Computed values

r2SCAN on HSE06 geometries gives the Nb-N pair (Nb_Hf–N_i) in monoclinic hafnium oxide [No. 14] (charge -1, spin 1/2, about C1 symmetry, nucleus: Hf with 7 O at 2.02 to 2.28 Å, 3.28 Å from the atom with the most spin) (remark: hardly checked against measurements for such a metal; this charge is never the stable one; the isotropic part lacks core polarization) a ¹⁷⁷Hf Fermi contact hyperfine interaction of 6.33 MHz and a ¹⁷⁷Hf dipolar HFC A_dip (A∥ = A_iso + 2A_dip) of 0.22 MHz.